Hg4ZnTeS4 (I-4m2) was studied in r²SCAN+rVV10, where its area fraction of {001} facets in the Wulff shape equals 29.5 %. Within r²SCAN+rVV10, tetragonal SnIn₂ZnSb₄ (I-42m) is found to have an area fraction of {001} facets in the Wulff shape of 1.2 %. Within r²SCAN, InSn2Te3 (P-3m1) (face: (0 0 1)) is found to have an area fraction of {001} facets in the Wulff shape of 0.0 %. tetragonal ScGeO (P4/nmm) was studied in r²SCAN, where its area fraction of {001} facets in the Wulff shape equals 5.4 %. Within r²SCAN, tetragonal ZnZr₈Hf₂Sb₅ (I422) is found to have an area fraction of {001} facets in the Wulff shape of 1.2 %. Within r²SCAN+rVV10, tetragonal BeZnTe₂ (P-4m2) is found to have an area fraction of {001} facets in the Wulff shape of 0.0 %.